- K$_4$SnSe$_4$ (#62): HSE06 calculated E$_{gap}$ 2.67 eV